First-principles data

Within rev-vdW-DF2, the band of the twist of CH2 bonded to C and Si (mixed with the rock of CH3 bonded to C; the lower in wavenumber of 2 such; one mode per cell) at the reacting site after the step N-H* + Si(nPr)Cl3 → N-Si(nPr)Cl2* + HCl on (0001) surface of β-Si3N4 bearing 6.0 NH2 and 6.0 NH per square nanometer (1.5 nm² supercell) (remark: such values missed their lab check in r2SCAN+rVV10; the product may have lower forms) is found to have a harmonic wavenumber of 977 cm-1.
Within r²SCAN+rVV10, ZrO2 in the tetragonal P42/nmc structure with Ba replacing 6.25% of the cations, charge-balanced by vacancies on 3.12% of the O sites (-2% biaxial strain relative to the polar phase's (001) plane, lowest-energy orientation for this phase, one Zr30Ba2O62 SQS cell) (remark: not checked against measurements; the tetragonal cell is distorted, and is tetragonal only on average) is found to have a shortest edge of the pseudocubic cell of 4.955 Å, a middle edge of the pseudocubic cell of 5.209 Å and a longest edge of the pseudocubic cell of 5.279 Å.
A Li_Hf center in m-HfO2 (total magnetic moment 1 μB for q = -2 and 0 μB for q = -3) was studied in HISS (remark: one charge is never the lowest (negative U); such values missed their lab check), where its vertical emission energy if radiative (electron capture at charge -2) equals 2.92 eV and its vertical photoionization energy (electron release from charge -3) equals 6.12 eV.
a free-standing (011) slab of polar orthorhombic (Pca21) ZrO2 with 8 cation layers (polar axis c, with 1 × (O added as a peroxide) on each face per 38 Å² cell, faces named by its polarization as cut) was studied in r²SCAN on r²SCAN+rVV10 geometries (remark: not checked against measurements), where its energy of the crystal that it was cut from relative to the bulk monoclinic (P21/c) phase equals 50.0 meV per cation.
V_O near the interfaces of SiO2 on the two polar faces of 4H-SiC (0.9 Å into the amorphous SiO2 from interface 1, the Si face, (0001), of 4H-SiC against SiO2, total charge 0, reaction: Si-Si + H2 → Si-H + H-Si) was studied in DFT-r2SCAN (remark: one path at one site in one model; may include a change elsewhere in the stack; not checked against measurements), where its forward barrier equals 1.46 eV, its reverse barrier equals 2.33 eV and its reaction energy (final less initial state) equals -0.87 eV.
the bcc W(110)/fcc Cu(111) interface with 7 C atoms/nm² (listed bottom to top, common cell with 14:18 surface unit cells, peak strain 1.3%, successive crystals' close-packed directions rotated 6°) was studied in RPBE (remark: the same calculation in r2SCAN missed its lab check; an idealized interface; a lower structure may exist), where its work of separation (at the weakest cut) equals 1.96 J/m².
An O atom (bonded to 4 In; 3.82 Å from the defect) at an O vacancy holding two H (charge 0; as two H on metals; the missing O was bonded to 1 In, 1 Ga and 1 Zn; nearest metals Zn at 1.9 Å, Ga at 1.9 Å, In at 2.3 Å, Zn at 3.4 Å and Zn at 3.5 Å) in a-InGaZnO (In:Ga:Zn = 5:1:6) was studied in DFT-r2SCAN (remark: not checked against measurements; a learned potential made the glass; with the core hole its sign may differ), where its initial-state O 1s binding-energy shift (relative to its element's mean in the defect-free film) equals 0.34 eV and its initial-state O 1s binding-energy shift (relative to the same atom without the defect) equals 0.07 eV.
Within DFT-r2SCAN, N_O in amorphous In-Ga-Zn-O (In:Ga:Zn = 2:3:1) (site: O, original neighbors: Ga 1.88 Å, Ga 2.02 Å, Zn 2.12 Å, In 2.22 Å) (remark: a learned potential made the glass; not checked against measurements, and a related check on crystals missed; the RPA puts such levels lower in energy; one site in one model) is found to have a transition level below conduction band (+1/-1) of 1.13 eV.
Re on Mg's site in MgO (Fm-3m) was studied in r²SCAN with HSE06 band edges (remark: the carriers may be the host's own; a charge may not be stable), where its highest stable charge equals 4 e.
The reaction Hf(NMe2)4 → Hf(NMe2)3* + NMe2* (Hf(NMe2)4 = tetrakis(dimethylamido)hafnium) at a full inhibitor layer of benzaldehyde (bound by benzaldehyde → C7H5O* + ½ H2; 2.5 per nm²) on clean Ru(0001) surface (1.57 nm² surface unit cell) was studied in r²SCAN+rVV10 (remark: an unconfirmed saddle; the inhibitors move aside, over an unknown barrier), where its reacting Hf-N distance at the transition state equals 2.33 Å and its reacting N-Ru distance at the transition state equals 2.75 Å.
An F atom (in F4Mo; bonded to Mo; one of 3 alike) of reacted MoF6 (split into F4Mo (on Co and Si) and 2 × F (on Si)) on (111)-oriented CoSi2 with a bare surface ending in the atomic planes Si, Co, Si (areal coverage of 0.91 per square nanometer) was studied in RPBE ΔSCF on r²SCAN+rVV10 geometries (remark: not checked against measurements; other products may be lower), where its core-level F 1s binding-energy shift (relative to F bonded to Mo in gaseous MoF6, after adding the adsorbate-free surface's work function) equals -3.52 eV.
H interstitial in amorphous In-Ga-Zn-O (In:Ga:Zn = 2:1:3) was studied in HSE06 (relaxed in HSE06) (remark: a learned potential made the glass; not checked against measurements; the RPA puts such levels lower in energy; some of its traps are shallow in r2SCAN, and may ionise in a larger cell), where its standard deviation over samples of the transition level (+1/-1, between each charge's most stable site) equals 0.27 eV.
Within HSE06 on r²SCAN geometries, an O atom (bonded to 2 In and 2 Zn; 3.34 Å from the defect) at interstitial H (charge -1; as a hydroxyl; nearest metals Zn at 2.5 Å, In at 2.6 Å, In at 2.7 Å, In at 3.4 Å and In at 3.6 Å) in a-InGaZnO (In:Ga:Zn = 10:1:1) (remark: such values missed their lab check; a learned potential made the glass; it may ionize in a larger cell; metals trap two of the electrons, and in HSE06 such forms are almost never as stable as charge +1; includes a lasting rearrangement of the glass) is found to have a quadrupole coupling C_Q of ¹⁷O of 2.19 MHz.
Within HSE06 on r²SCAN+rVV10 geometries, rock salt GaN with Mg on 16.7% of the cation sites and Hf on 16.7% of the cation sites (stress-free, one quasi-random Ga32Mg8Hf8N48 cell) (remark: not checked against measurements) is found to have a highest filled level relative to the wurtzite phase's (aligned at the anions) of -0.05 eV and a lowest empty level relative to the wurtzite phase's (aligned at the anions) of 0.10 eV.
Within transition-state theory on optB88-vdW//r²SCAN+rVV10, the reaction Mo(PhEt)2 → C16H19Mo* + H* (by C-H scission; Mo(PhEt)2 = bis(ethylbenzene)molybdenum) at a full inhibitor layer of pyridine (bound by pyridine → C5H4N* + ½ H2; 4.7 per nm²), less one molecule per cell, on bare W(110) (1.48 nm² cell, gas at 10 Pa) (remark: not checked against measurements; a spectator ligand has slipped on or left its metal; a structure isn't fully relaxed; assumes that the H is carried off; other bonds change too; the inhibitors move aside, over an unknown barrier; with estimated vibrations) is found to have a log10 of the net rate per site in s⁻¹, ignoring competing reactions (150 °C) of -0.2, a log10 of the net rate per site in s⁻¹, ignoring competing reactions (250 °C) of -0.6 and a log10 of the net rate per site in s⁻¹, ignoring competing reactions (350 °C) of -0.9.
Within r²SCAN+rVV10, perovskite SrTiO3 with 1 Sc for Ti and 1 Ta for Ti in 8 formula units (lowest arrangement found, stress-free, space group P1, pseudocubic axes a ≤ b ≤ c) (remark: not checked against measurements; functionals give different space groups; the cell is polar, so this may be a frozen ferroelectric's response; omits the quantum motion that keeps real SrTiO3 non-polar; includes local shifts around the defects) is found to have an ionic polarization from formal charges of 11.0 μC/cm².